Relaxed structures from a DFT study of Ni substituting for Al at the Σ9 (221)[1-10] symmetric tilt grain boundary in CsCl-type RuAl

They can include metastable forms and reference structures, such as a clean host or a free molecule. Learned potentials proposed many of the starting structures, and made any amorphous part.

A bicrystal and its third vector (Al71NiRu72), relaxed in r2SCAN:
144
Lattice="6.328 6.328 -0.0001 -6.328 6.328 -0.0002 0.0001 -0.0005 24.4002" pbc="T T T"
Al 0 2.821 0
Ru -2.109 4.215 0
Ru 2.109 4.215 0
Al -4.218 5.724 0
Al 0 5.725 0
Al 4.218 5.724 0
Al -2.11 9.148 0
Al 2.11 9.148 0
Ru 0 10.542 0
Ru -4.219 7.878 1.266
Ru 0 7.878 1.264
Ru 4.219 7.878 1.266
Al -2.109 6.27 1.669
Al 2.109 6.27 1.669
Al 0 12.596 1.668
Ru -4.218 4.909 2.189
Ru 0 4.909 2.188
Ru 4.218 4.909 2.189
Al 2.109 3.627 2.65
Al 0 9.955 2.646
Al -2.109 3.626 2.65
Ru 0 2.117 2.932
Ru -2.111 8.446 2.932
Ru 2.11 8.446 2.933
Al -4.219 7.013 3.683
Al 0 7.013 3.677
Al 4.218 7.013 3.683
Ru -2.109 5.639 4.167
Ru 2.109 5.639 4.167
Ru 0 11.967 4.163
Al 0 4.191 4.641
Al -2.109 10.524 4.645
Al 2.109 10.524 4.645
Ru -2.109 2.82 5.09
Ru 2.109 2.82 5.09
Ru 0 9.147 5.083
Al 0 1.446 5.551
Al -2.108 7.778 5.558
Al 2.108 7.778 5.559
Ru -4.213 6.332 6.109
Ru 0 6.325 6.098
Ru 4.213 6.332 6.109
Al -2.108 4.884 6.665
Al 2.108 4.884 6.665
Al 0 11.21 6.654
Ru 0 3.51 7.121
Ru -2.112 9.844 7.123
Ru 2.112 9.844 7.124
Al 0 8.461 7.543
Al -2.113 2.136 7.569
Al 2.113 2.136 7.569
Ru 0 0.687 8.045
Ru -2.097 7.021 8.064
Ru 2.097 7.021 8.064
Al -4.215 5.644 8.531
Al 4.215 5.644 8.531
Al 0 5.653 8.523
Ru -2.084 4.217 9.291
Ru 2.084 4.217 9.291
Ru 0 10.514 9.271
Al 0 2.691 9.552
Al -2.124 9.039 9.553
Al 2.124 9.039 9.553
Ru -4.216 7.744 10.022
Ru 4.216 7.744 10.022
Ru 0 7.796 10.057
Al 0 0.045 10.53
Al -2.086 6.396 10.565
Al 2.086 6.396 10.565
Ru -4.209 4.779 10.943
Ru 4.209 4.779 10.943
Ru 0 4.784 10.979
Ru 0 2.105 12.201
Al -2.13 3.463 12.192
Al 2.13 3.463 12.194
Ni 0 6.844 12.201
Al -4.221 6.93 12.2
Al 4.22 6.93 12.2
Ru -2.061 8.433 12.2
Ru 2.061 8.433 12.201
Al 0 9.871 12.198
Ru 0 4.781 13.422
Ru -4.207 4.778 13.458
Ru 4.208 4.778 13.457
Al -2.086 6.396 13.835
Al 2.086 6.396 13.835
Al 0 0.044 13.87
Ru 0 7.796 14.344
Ru -4.216 7.743 14.379
Ru 4.216 7.743 14.379
Al 0 2.689 14.85
Al -2.125 9.038 14.848
Al 2.125 9.038 14.848
Ru -2.083 4.216 15.108
Ru 2.084 4.216 15.108
Ru 0 10.513 15.129
Al -4.215 5.643 15.87
Al 4.216 5.643 15.869
Al 0 5.652 15.878
Ru -2.096 7.02 16.336
Ru 2.097 7.02 16.336
Ru 0 0.686 16.356
Al -2.112 2.135 16.832
Al 2.113 2.135 16.832
Al 0 8.46 16.858
Ru 0 3.509 17.279
Ru -2.112 9.843 17.277
Ru 2.112 9.843 17.277
Al -2.108 4.882 17.735
Al 2.108 4.882 17.735
Al 0 11.209 17.746
Ru -4.212 6.331 18.292
Ru 0 6.324 18.302
Ru 4.213 6.331 18.292
Al 0 1.445 18.849
Al -2.108 7.777 18.842
Al 2.108 7.777 18.842
Ru -2.109 2.819 19.31
Ru 2.11 2.819 19.31
Ru 0 9.146 19.318
Al 0 4.189 19.76
Al -2.109 10.523 19.755
Al 2.109 10.523 19.756
Ru -2.108 5.638 20.234
Ru 2.109 5.638 20.234
Ru 0 11.966 20.238
Al -4.218 7.012 20.718
Al 0 7.012 20.724
Al 4.219 7.012 20.718
Ru 0 2.116 21.469
Ru -2.11 8.445 21.468
Ru 2.111 8.445 21.468
Al -2.109 3.626 21.751
Al 2.109 3.625 21.751
Al 0 9.954 21.755
Ru -4.217 4.908 22.212
Ru 0 4.908 22.213
Ru 4.218 4.908 22.212
Al -2.109 6.269 22.732
Al 2.109 6.269 22.732
Al 0 12.595 22.733
Ru -4.219 7.877 23.135
Ru 0 7.877 23.136
Ru 4.219 7.877 23.135

A bicrystal and its third vector (Al23NiRu24), relaxed in r2SCAN:
48
Lattice="4.2186 0 0.0001 2.1093 6.328 0 0.0008 -0.0003 24.3504" pbc="T T T"
Al 4.219 2.833 0.005
Ru 2.109 4.222 0
Al 4.219 5.733 0
Ru 2.11 1.559 1.266
Al 2.11 6.276 1.671
Ru 4.219 4.917 2.187
Al 2.11 3.635 2.649
Ru 4.219 2.125 2.929
Al 2.11 0.692 3.682
Ru 2.11 5.646 4.166
Al 4.219 4.2 4.644
Ru 2.11 2.826 5.087
Al 4.219 1.45 5.563
Ru 2.11 0.007 6.105
Al 2.11 4.889 6.662
Ru 4.219 3.52 7.124
Al 2.11 2.135 7.547
Ru 4.219 0.686 8.078
Al 4.219 5.653 8.52
Ru 2.109 4.204 9.301
Al 4.219 2.7 9.528
Ru 2.11 1.451 10.051
Al 4.219 0.07 10.59
Ru 4.219 4.772 10.959
Ni 2.109 0.506 12.175
Ru 4.219 2.114 12.175
Al 2.109 3.449 12.176
Ru 4.22 4.772 13.392
Al 4.219 0.07 13.761
Ru 2.11 1.451 14.3
Al 4.22 2.7 14.822
Ru 2.11 4.205 15.049
Al 4.22 5.653 15.831
Ru 4.22 0.687 16.272
Al 2.11 2.135 16.803
Ru 4.22 3.52 17.227
Al 2.11 4.889 17.689
Ru 2.11 0.007 18.246
Al 4.22 1.45 18.788
Ru 2.11 2.826 19.264
Al 4.22 4.2 19.707
Ru 2.111 5.646 20.185
Al 2.111 0.692 20.67
Ru 4.22 2.125 21.422
Al 2.111 3.635 21.701
Ru 4.22 4.917 22.163
Al 2.111 6.275 22.68
Ru 2.111 1.559 23.085
